DFT results

FrAgCu2S2 (C2/m); BEEF-vdW; conduction-band effective mass: 0.64 m0
Sn4SSe6Te (P3m1), +4.5% [11-20] uniaxial strain; r²SCAN+D3(BJ); mean transverse normal strain: -1.416 %
C2H12Ga2N2 (P2_1/c); r²SCAN+D4+SOC; atomic volume: 9.4 Å³/atom
silicon diselenide (SiSe2) (P-3m1); r²SCAN+D3(BJ); density: 4.791 g/cm^3; average nearest-neighbor distance ⟨d_NN⟩: 2.459 angstrom; unit cell dimension a: 3.478 angstrom; lattice parameter c: 6.156 angstrom; ⟨d_NN⟩ (Se site, 3-fold coordination): 2.459 angstrom [measured: SiSe2 (phase not stated): density = 3.665 g/cm³]
Sc3Ag3CrSe8 (R-3m); DFT (PBEsol); ΔH_f: -0.89 eV/atom
TiNi2Zn (P4/mmm); DFT (r2SCAN); unit cell dimension a: 2.996 angstrom; lattice parameter c: 5.567 angstrom; density: 7.662 g/cm^3; average nearest-neighbor distance ⟨d_NN⟩: 2.535 angstrom
IrCo4 (C2/m), -2.4% [100] uniaxial strain; DFT (r2SCAN); magnetic moment per atom: 1.61 Bohr magnetons per atom
Mg3Cd2ZnTe6 (P-4m2), +0.5% [001] uniaxial strain; PBEsol+D3; calculated minimum direct band gap: 1.504 eV
VNb3C2N2 (P3m1); r²SCAN+rVV10; mean density of states in a window of roughly ±0.2 eV centred on E_F: 0.589 states/eV per atom
La2YScO6 (P-6m2), uniaxially strained by -3% along [0001], zero transverse strain; hybrid DFT (HSE06); calculated energy band gap: 3.04 eV
Cu2CdGeTe4 (I-42m), +3% shear deformation between [110] and [001]; DFT (LDA); energy relative to the unstrained structure: 2.299 meV atom⁻¹; τ_shear: 0.923 GPa
C14H24Pb2 (C2/m); GW (G0W0 from r²SCAN); calculated minimum direct band gap: 6.854 eV